According to r²SCAN-D4//ωB97X-D3(BJ), gaseous HfCl4(NMe3) (name: tetrachloro(trimethylamine)hafnium) (remark: not checked against measurements) has a vertical ionization potential of 9.89 eV, an adiabatic ionisation energy (cation relaxes to weakly associated fragments) of 8.18 eV, an EA_v of 0.37 eV, an EA (adiabatic) of 0.62 eV and a vertical photodetachment energy of the anion of 1.40 eV.